Calculated properties

Task: estimate the r²SCAN result for YCu8In3 (R3m).
Answer: interband ε2 (3 eV) 15 and interband ε2 (5 eV) 6.6

Task: estimate the r2SCAN+rVV10 result for Ba3P2O (Pbam).
Answer: energy above hull 0.0 meV/atom, cohesive energy 4.58 eV/atom and density 5.10 g/cm³

Q: What does HSE give for Na2PuAlH8 (P2/m, monoclinic)?
A: The computed least direct gap is 1.46 eV.

Task: estimate the r²SCAN result for TaPt2 (Cmcm).
Answer: reflectance (450 nm) 50 %, reflectance (550 nm) 50 %, reflectance (633 nm) 48 % and reflectance (650 nm) 47 %

Q: What does r2SCAN+U give for Rb2TlMn2F7 (I4/mmm, tetragonal)?
A: The mean Bader charge (Rb) is 0.90 e, the mean Bader charge (Tl) is 0.88 e, the mean Bader charge (Mn) is 1.64 e and the mean Bader charge (F) is -0.85 e.

Task: estimate the r2SCAN+U+rVV10 result for Cs3V2Br9 (P63/mmc).
Answer: field gradient Vzz (V) 7.00 ×10²¹ V/m², field gradient's asymmetry (V) 0.00, quadrupole coupling size (V) 8.80 MHz and highest NQR line (V) 1.88 MHz

Q: What does r²SCAN give for GdPaO4 (R-3m, rhombohedral)?
A: The computed band gap is 3.53 eV.

Task: estimate the r²SCAN result for Ba2Mg5In3 (Ibam, orthorhombic).
Answer: electrons per atom (filled shells, Ba 5p) 6.0, band centre from the Fermi level (filled shells, Ba 5p) -13.81 eV, electrons per atom (filled shells, In 5s) 1.6, band centre from the Fermi level (filled shells, In 5s) -5.29 eV, electrons per atom (filled shells, In 5p) 3.5 and band centre from the Fermi level (filled shells, In 5p) -1.40 eV

Q: What does r²SCAN give for SrCu2GeS4 (Pmn21, orthorhombic)?
A: The energy of formation is -0.89 eV per atom.

Task: estimate the r²SCAN result for CaPdPt2O6 (Cmmm).
Answer: hole mass (along c) 0.60 m_e, hole mass (along b) 9.1 m_e and hole mass (along a) 16 m_e

Task: estimate the r²SCAN result for Ca2Pd4AgAs3 (P-4m2).
Answer: computed band gap 0.00 eV

Q: What does HSE give for Mg2Ni3Sn (R-3m)?
A: The computed band gap is 0.00 eV.